DFT results

transition state of the gas-phase ligand exchange MoO2(acac)2 + Al(CH3)2Cl → MoO2(acac)Cl + Al(acac)(CH3)2, singlet path; acac: acetylacetonate
functional: ωB97X-D3(BJ)
Al···O separation in the nascent bond: 1.87 Å
Mayer bond order of the incipient Al···O bond: 1.18